Computed values

half-monolayer (2×1) phase of O in triply coordinated sites on Mo(110), Cl atom (bonded to W; Cl-W 2.27 Å; one of 2 alike) of intact adsorbed WCl5, adsorbed at a surface density of 0.89 × 10¹⁴ per cm²
functional: r2SCAN ΔSCF on r2SCAN+rVV10 geometries
remark: not checked against measurements; partly dissociated, with a bond stretched by over 18%; at best metastable, as a reacted form is lower; may include a change of magnetic state
Cl 2p3/2 BE shift (after adding the work function of the surface without adsorbates, reference: Cl attached to H in HCl vapor): -4.38 eV
Cl 2p3/2 BE shift due to final-state effects, referenced to Cl bound to H in HCl vapor (WF of the adsorbate-free surface added to the BE): -4.10 eV